r2SCAN predicts that an O atom (bonded to 3 In and 1 Ga; 3.07 Å from the defect) at an O vacancy holding one H (charge +1; as H on metal; the missing O was bonded to 2 In and 1 Zn; nearest metals Zn at 2.1 Å, In at 2.1 Å, In at 2.1 Å, Ga at 3.0 Å and Zn at 3.5 Å) in amorphous InGaZnO4 (cooled at 3 K/ps) (remark: not checked against measurements; a learned potential made the glass; without the cell's charged background, about 0.2 eV higher per unit of positive charge; with the core hole its sign may differ) has an initial-state chemical shift of the O 1s binding energy from its mean in the defect-free film of 0.35 eV and an O 1s binding energy shift in the initial-state approximation, relative to the same atom without the defect of 0.11 eV.
r2SCAN gives an O atom (bonded to 1 In and 3 Zn; 3.72 Å from the defect) at interstitial H (charge +1; as a hydroxyl; nearest metals Zn at 2.3 Å, Zn at 2.4 Å, Zn at 2.4 Å, In at 2.5 Å and Ga at 3.0 Å) in amorphous In-Ga-Zn oxide (In:Ga:Zn = 4:2:3) (remark: not checked against measurements; a learned potential made the glass; without the cell's charged background, about 0.2 eV higher per unit of positive charge; with the core hole its sign may differ) an initial-state chemical shift of the O 1s binding energy from its mean in the defect-free film of 0.47 eV and an O 1s binding energy shift in the initial-state approximation, relative to the same atom without the defect of 0.15 eV.